DFT results

SrNbTeO6 (space group P-31c)
functional: DFT (r2SCAN)
daylight through a 10 nm film: 79 %
width of hyperbolic range: 0.35 eV
mean interband ε2 from 800 to 2500 nm: 0.19

InW3Te3 (space group P63/m)
functional: r2SCAN+rVV10
daylight through a 10 nm film: 23 %
width of hyperbolic range: 0.23 eV
mean interband ε2 from 800 to 2500 nm: 3.0

CaY2ScS4 (space group P2/m)
functional: DFT (r2SCAN)
daylight through a 10 nm film: 85 %
width of hyperbolic range: 0.00 eV
mean interband ε2 from 800 to 2500 nm: 9.1

Rb(NH3)2Se (space group C2/c)
functional: r2SCAN+rVV10
daylight through a 10 nm film: 97 %
width of hyperbolic range: 1.76 eV
mean interband ε2 from 800 to 2500 nm: 0.00

Sr2SbO2Te2 (space group C2/m)
functional: r2SCAN+rVV10
daylight through a 10 nm film: 58 %
width of hyperbolic range: 0.63 eV
mean interband ε2 from 800 to 2500 nm: 0.71

Rb3LiTl2F9 (space group P-3m1)
functional: DFT (r2SCAN)
daylight through a 10 nm film: 95 %
width of hyperbolic range: 0.78 eV
mean interband ε2 from 800 to 2500 nm: 0.95

SrAg (space group Cmcm)
functional: DFT (r2SCAN)
daylight through a 10 nm film: 45 %
width of hyperbolic range: 0.00 eV
mean interband ε2 from 800 to 2500 nm: 26

LiZr3Se6 (space group P-3m1)
functional: r2SCAN+rVV10
daylight through a 10 nm film: 33 %
width of hyperbolic range: 0.25 eV
mean interband ε2 from 800 to 2500 nm: 0.50

K2PaTe3O12 (space group R-3m)
functional: DFT (r2SCAN)
daylight through a 10 nm film: 95 %
width of hyperbolic range: 0.91 eV
mean interband ε2 from 800 to 2500 nm: 0.01

NaTi2O4 (space group Pnma)
functional: r2SCAN+U
daylight through a 10 nm film: 92 %
width of hyperbolic range: 0.73 eV
mean interband ε2 from 800 to 2500 nm: 0.86

Ba2La3S6 (space group C2/m)
functional: r2SCAN+rVV10
daylight through a 10 nm film: 90 %
width of hyperbolic range: 0.00 eV
mean interband ε2 from 800 to 2500 nm: 0.38

PbTa3S6 (space group P63/mcm)
functional: DFT (r2SCAN)
daylight through a 10 nm film: 49 %
width of hyperbolic range: 0.15 eV
mean interband ε2 from 800 to 2500 nm: 1.1

AuGeS (space group Amm2)
functional: DFT (r2SCAN)
daylight through a 10 nm film: 51 %
width of hyperbolic range: 0.54 eV
mean interband ε2 from 800 to 2500 nm: 3.2

Y2ScHfN4 (space group P2/m)
functional: DFT (r2SCAN)
daylight through a 10 nm film: 94 %
width of hyperbolic range: 0.00 eV
mean interband ε2 from 800 to 2500 nm: 0.95

Y4AuO7 (space group C2/m)
functional: DFT (r2SCAN)
daylight through a 10 nm film: 96 %
width of hyperbolic range: 1.35 eV
mean interband ε2 from 800 to 2500 nm: 0.00

Ca5Ag2Au (space group I4/mcm)
functional: DFT (r2SCAN)
daylight through a 10 nm film: 49 %
width of hyperbolic range: 0.00 eV
mean interband ε2 from 800 to 2500 nm: 37